First-principles data

Formula & Symmetry & Case & Theory & Remark & Result \\
\hline
gaseous Zn(NH2) & - & name: amidozinc & binary-encounter-Bethe (BEB) theory on G0W0 levels//ωB97X-D3(BJ) & not checked against measurements & energy of the electron-impact ionisation cross-section maximum 82 eV \\
W & Im-3m, #229 & ordered alloy formed by replacing 1 out of every 16 W atoms with Cd, neutral W15Cd supercell, space group Pm-3m, uniaxial tension along [100], transverse stresses relaxed & DFT-r2SCAN & not checked against measurements; earlier instabilities weren't tested & ideal tensile strength (ITS, first local maximum in true stress) 24.1 GPa; engineering strain corresponding to the ideal tensile strength 17.5 %; solute-induced relative change in the host's ideal strength in tension -25.5 % \\
reaction Ru(EtCp)2* → Ru(EtCp)* + (EtCp)* on Ru(10-15) precovered with 5.9 O per nm² & - & A = 1.69 nm² & harmonic transition-state theory on optB88-vdW//rev-vdW-DF2 & the same calculation in rev-vdW-DF2 missed its lab check on clean surfaces' barriers; the layer rearranges into a higher form than its reference, and a lower one may exist; the search may have missed a lower arrangement of the layer; may be too fast, as any rise to the separated fragments isn't counted & log₁₀ of the reaction probability per gas-surface collision at 300 °C, without blocking by the layer 0.0 \\
SiO2 on diamond(111) & - & Si atom (bonded to 4 O at 1.60 to 1.62 Å; 4.4 Å into the amorphous SiO2 from the interface) in a stack & r2SCAN ΔSCF on HSE06 geometries & atoms' shifts narrowly missed their lab check; one small model of the interface; the frozen core made Si's shifts 12% too large in test molecules & core-level shift (CLS) of Si 2p from its mean binding energy at interior sites of the amorphous SiO2 -0.15 eV \\
interstitial O near the interface of amorphous SiO2 on amorphous InGaZnO4 (model 2) & - & 1.1 Å into the amorphous SiO2 from interface 2, bonded to 1 In + 1 O at charge +1, bonded to 3 In at charge -2 & TASK & one site in one model; includes a wider rearrangement of the stack; the defect moves or rebonds away from this site; not converged with the cell's size; the same calculation in HSE06 missed its lab check & effective U for charge state -1 -1.08 eV \\
Ga-Zn-O in the amorphous phase (Ga:Zn at. ratio 1:5) & - & O atom (bonded to 1 Ga and 2 Zn; 3.11 Å from the defect) at interstitial H (charge +1; as a hydroxyl; nearest metals Zn at 2.4 Å, Zn at 2.5 Å, Zn at 2.5 Å, Zn at 2.6 Å and Zn at 2.6 Å) & LAK on r2SCAN geometries & such values missed their lab check; a learned potential made the glass & C_Q(¹⁷O) 5.64 MHz \\
bare TiN(100) & - & C atom (bonded to 3 H and C) of intact adsorbed Si(nPr)(OMe)3, coverage 0.56 per nm² & r2SCAN ΔSCF on r2SCAN+rVV10 geometries & not checked against measurements; the hole is probably overscreened in this small cell & core-level C 1s binding-energy shift (relative to C bonded to 3 H and C in gaseous Si(nPr)(OMe)3, after adding the adsorbate-free surface's work function) -1.43 eV; final-state (screening) part of the C 1s shift (relative to C bonded to 3 H and C in gaseous Si(nPr)(OMe)3, after adding the adsorbate-free surface's work function) -1.71 eV \\
anatase TiO2 (I41/amd) with Ce on 3.12% of the Ti sites (9.1×10²⁰ cm⁻³) & - & periodic array of neutral dopants, at the undoped r2SCAN lattice, no spin-orbit coupling & DFT-r2SCAN & not checked against measurements & mean energy of the Ce f level in the conduction band (above the valence band edge) 3.09 eV; bottom of the Ce f level in the conduction band (above the valence band edge) 2.78 eV; top of the Ce f level in the conduction band (above the valence band edge) 3.34 eV; filling of the Ce f level in the conduction band 0.0 %; share on Ce of the Ce f level in the conduction band 74 % \\
alpha-quartz SiO2 & P3221 & B on Si's site next to interstitial Na, charge +1, spin 1/2, about C1 symmetry, nucleus: O with 1 B at 1.36 Å and 1 Si at 1.61 Å, 2.8 Å from the atom with the most spin & DFT-HSE06 & not fully relaxed & oxygen-17 hyperfine interaction tensor eigenvalue closest to zero 0.69 MHz; intermediate-magnitude principal value of the ¹⁷O hyperfine tensor 0.71 MHz; oxygen-17 hyperfine interaction tensor eigenvalue farthest from zero -9.46 MHz; core correction A_1c to the ¹⁷O Fermi-contact hyperfine coupling 2.50 MHz \\
AlN(10-10), with one F on each top Al and one H on each top N & - & etch step *Al + *NH2 + HF(g) → *Al-F + NH3(g) (HF turning NH2 into NH3; once the site has reacted with 1 HF), 0.93 nm² cell & RPBE//r2SCAN+rVV10 & not checked against measurements; a higher saddle may lie on the way; the saddle covers only a later part of the step & barrier height ΔE‡ above the adsorbed pre-reaction complex -0.04 eV; E_TS (relative to separated reactants) -0.22 eV; overall activation energy (maximum energy rise from any state to any later state, desorption included) 0.48 eV \\
the gas-phase addition CrO2Cl2 + NH3 → Cr(NH2O)(OH)Cl2 & - & - & transition-state theory with Eckart tunneling on ωB97M-V//ωB97X-D3(BJ) & not checked against measurements; spin-contaminated; part of the path wasn't followed, so the barrier may be higher; one step's saddle wasn't found in DFT; needs a change of spin, so may be far slower; may be far slower at low pressure & log10 k (k in cm³ molecule⁻¹ s⁻¹, 100 °C, singlet path, high-pressure limit) -23.5; log10 k (k in cm³ molecule⁻¹ s⁻¹, 200 °C, singlet path, high-pressure limit) -21.3; log10 k (k in cm³ molecule⁻¹ s⁻¹, 300 °C, singlet path, high-pressure limit) -19.8; log10 k (k in cm³ molecule⁻¹ s⁻¹, 400 °C, singlet path, high-pressure limit) -18.7 \\
short-circuited W(110)/Hf0.5Zr0.5O2(001)/W(110) capacitor with a polar Pca2_1 film & - & 8 cation planes thick, ordered alloy, bcc W strained to fit the film, abrupt single-domain model, polarization counted from cubic fluorite, with Mo in place of the metal of the electrode's first plane at its top interface, polarized toward the top interface, planes counted from the interface that the polarization points away from & r2SCAN+rVV10 & not checked against measurements & electronic density of states D(E_F) in cation layer 1 0.11 per eV per cation; electronic density of states D(E_F) in cation layer 2 0.0068 per eV per cation; electronic density of states D(E_F) in cation layer 3 0.00034 per eV per cation; electronic density of states D(E_F) in cation layer 4 2.9e-05 per eV per cation; electronic density of states D(E_F) in cation layer 5 6e-05 per eV per cation; electronic density of states D(E_F) in cation layer 6 0.00081 per eV per cation \\
4H-SiC & - & native Si interstitial (Si(i)), 4H polytype, charge +1, spin 1/2, about C1 symmetry, nucleus: Si with 4 C at 1.82 to 2.03 Å and 1 Si at 2.35 Å, 3.43 Å from the atom with the most spin & DD-PBE0 on HSE06 geometries & this charge is never the stable one; probably depends on the cell's size; sensitive to the k-mesh & integrated spin magnetization in the atom's Voronoi volume 0.066 electrons \\
aqueous conversion of [Co(C7H3NO4)(H2O)3] (distorted octahedral, quartet, ligand bound by 2 carboxyl O and 1 ring N) to [Co(C7H3NO4)(H2O)2] (trigonal bipyramidal, quartet, ligand bound by 2 carboxyl O and 1 ring N) & - & balanced by liquid water; ligand, in any protonation state: dipicolinate & r2SCAN-D4/SMD//B3LYP-D4 with no outer waters & not checked against measurements & standard Gibbs energy difference (products − reactants) at 25 °C 18.9 kJ/mol \\
m-HfO2 & - & oxygen divacancy (Va(O)–Va(O)), 3-fold Hf-coordinated O site (mean distance 2.08 Å) and 3-fold Hf-coordinated O site (mean distance 2.08 Å), total magnetic moment 1 μB for q = +3 and 0 μB for q = +2 & DD-r2SCAN & the pair isn't bound at some charges & configuration coordinate displacement ΔQ for the +3/+2 transition 3.51 amu^½ Å; ΔR_max between charge states +3 and +2 0.22 angstrom \\
polar Pca2₁ HfO2 with cation-site fractions of 9.38% Sc and 9.38% P & - & stress-free, single Hf26Sc3P3O64 special quasirandom structure, lowest-barrier path found without constraints for polarization reversal in 32 formula units & HSE06 on r2SCAN+rVV10 geometries & the saddle is unconfirmed & theoretical electronic band gap (at the transition state) 5.0 eV \\